formula; symmetry; functional; remark; ΔH_mix relative to InP (F-43m) and InN (F-43m) [meV/atom]
In₂PN; P-4m2, no. 115; DFT-r2SCAN; doubtful: it includes the strain energy of another functional's geometry; 158.5